Calculated properties

- Ti2SnBa3O9 (space group #35): PBE0 calculated Eg (direct) 4.794 eV